First-principles data

formula; system; functional; remark; mean Cu–Cu back-bond ICOHP before modification (intact bonds, lifted surface Cu bonded to 4 added Br) [eV]; ICOHP_avg of the unbroken back bonds to Cu following modification (raised surface Cu bearing 4 added Br) [eV]
initially bare Cu(111), after adsorbing 9.1 Br per nm²; 0.66 nm² cell; r2SCAN+rVV10; "a rebuilt layer, which a real surface needn't reach; from a provisional projection"; -0.91; -0.64